Calculations on the (11-20) facet of Ga2NP (P3m1, no. 156) (5.3 Å film) with DFT (PBEsol) yield an ionization potential (IP) of 5.4 eV.
With DFT (PBEsol), we obtain for the (110) facet of LaSO (Cmce, no. 64) (13.4 Å film) a calculated direct band gap of 1.758 eV.
Calculations on an antimony atom occupying a germanium lattice site (SbGe) (site 3 of 3) in Ge3Si5 (R3m, no. 160) (1 in 12) with DFT (PBE) (remark: doubtful: it includes the strain energy of another functional's geometry) yield an energy of substitution of 1.0 eV.
With r²SCAN+D3(BJ)-ATM, we obtain for Cl substituting for S (next to 3 Zr) in ZrMoS4 (P-6m2) (under -1.6% of biaxial strain in the (0001) plane, 1 in 16) an electronic density of states near the Fermi level (within about 0.4 eV) of 0.247 states/eV per atom.
Calculations on Al3InCu2 (Fmm2, no. 42) with PET-OMat-S (machine-learned potential) yield a shear modulus (VRH average) of 21.41 GPa and an isotropic Young's modulus in the Voigt–Reuss–Hill (VRH) scheme of 59.12 GPa.
With DFT-LDA, we obtain for a neutral tellurium-on-scandium antisite (TeSc) in Sc2Ge2Te5 (P-3m1, no. 164) (36-atom cell, from the pure elements) (remark: doubtful: it includes the strain energy of another functional's geometry) a formation enthalpy of 3.1 eV.
Calculations on the (001) surface of rutile VO2 (P42/mnm) (5.7 Å film) with DFT (PBE) yield an electronic density of states near the Fermi level (within about 0.2 eV) of 0.495 states/eV per atom, a spin polarization around the Fermi energy of 99.22 % and a highest spin moment of any atom of 1.126 μ_B.
With r2SCAN meta-GGA, we obtain for a neutral Y vacancy (site 2 of 2) in YScAlN3 (P1) (24-atom cell, from the pure elements) a formation enthalpy of 8.5 eV.
With r2SCAN meta-GGA, we obtain for the (100) facet of WNbSi4 (C2/m, no. 12) (8.0 Å film) a vacuum work function of 4.3 eV.
Calculations on the (10-11) facet of Cd2CaSb2 (P-3m1, no. 164) (10.6 Å film) with MACE-MPA-0 (machine-learned potential) yield a surface energy of 0.5 J/m^2.
With HSE03, we obtain for the (111) facet of Ge (10.0 Å film, hydrogen-capped) an ionization potential (IP) of 4.8 eV.
Calculations on the (10-10) facet of ZrSiC2 (P63mc, no. 186) (14.2 Å film) with PET-MAD-S 1.6 (machine-learned potential) yield a surface energy of 1.0 J/m^2.
Calculations on ZnBaOSe (Pm, no. 6) with PW91 (remark: doubtful) yield a directionally averaged hole effective mass (harmonic mean) of 0.677 m_e.
With r2SCAN meta-GGA, we obtain for a neutral molybdenum-on-tantalum antisite (MoTa) (next to 2 Mo and 6 Ta) in MoTa (R-3m, no. 166) (32-atom cell) an average nearest-neighbor outward relaxation at the defect site of -0.028 Å and a maximum atomic displacement in the host lattice of 0.033 Å.
With DFT (PBE), we obtain for YBiO3 (P3m1, no. 156) a volume of 15 Å^3/atom.
Calculations on the (11-20) facet of SiC (P-6m2, no. 187) (7.7 Å film) with HSE03 yield an ionization potential (IP) of 5.6 eV. As measured, SiC (phase not stated) has an ionisation energy of 6.5 eV (approximate value).
Calculations on an antimony atom occupying a tellurium lattice site (SbTe) in Pb2TeS (P4/mmm, no. 123) (1 in 8) with DFT (PBE) (remark: doubtful: it includes the strain energy of another functional's geometry) yield an energy of substitution of 1.2 eV.
Calculations on VNbTa4N6 (P-6, no. 174) with r2SCAN meta-GGA yield an electronic density of states near the Fermi level (within about 0.4 eV) of 0.174 states/eV per atom and a mixing enthalpy with respect to P-6 Ta2VN3 and P-6 Ta2NbN3 of -1.349 meV/atom.
Calculations on the (100) facet of Al5P4As (I-4, no. 82) (8.8 Å film) with DFT (PBE) yield an electron affinity (EA) of 4.6 eV.
With MACE-MPA-0 (machine-learned potential), we obtain for W3ZrHf2N6 (P3, no. 143) a shear modulus (VRH average) of 50.89 GPa, an isotropic Young's modulus in the Voigt–Reuss–Hill (VRH) scheme of 142.7 GPa, a maximum zone-centre phonon frequency ω_max of the modelled cell of 542.4 1/cm, a mixing enthalpy with respect to P3 ZrWN2 and P3 HfWN2 of -6.075 meV/atom and a ν (Hill average) of 0.402.
Calculations on the (110) facet of SnCuMg (F-43m, no. 216) (4.4 Å film) with DFT-LDA (remark: doubtful) yield an electronic density of states near the Fermi level (within about 0.2 eV) of 0.526 states/eV per atom.
Calculations on the (100) facet of TiHfO4 (C2/m, no. 12) (10.0 Å film) with DFT (PBE) yield a calculated band gap of 2.0 eV. In the lab, TiHfO4 (orthorhombic, Pbcn) shows an optical gap of 3.42 eV (nanostructure, nanocrystalline sputtered film, allowed indirect transition, optical transmission).
Calculations on the (101) surface of RbFe2As2 (I4/mmm) (7.2 Å film) with DFT (PBEsol) yield a vacuum work function of 3.8 eV.
Calculations on the (010) surface of GeSi2N4 (P21/m) (4.4 Å film) with revPBE+D3 yield an ionization potential (IP) of 5.7 eV.